CuP2U (I4/mmm), As incorporated on the P sublattice (4-fold site), 25% As substitution; GGA-PBEsol; density of states within about 0.4 eV of the Fermi level 1.379 states/eV per atom; spin polarisation near the Fermi level 57.02 %; net spin moment of the cell 3.151 μB; largest spin moment on one atom 1.375 μB
Hf2Mo3Si4(010) slab (P21/c), 10.0 Å thick film; PET-OMAD-S (machine-learned potential); surface energy 2.50 J/m²
SnS2 (R-3m), sheet, 2 layers; PET-OMAD-S+D3(BJ) (machine-learned potential); cleavage energy 0.52 J/m²
AuInMg (P-62m), neutral Au-on-Mg antisite defect, 27-atom supercell, referenced to the pure elements; optB88-vdW (remark: doubtful: it includes the strain energy of another functional's geometry); defect formation energy 0.68 eV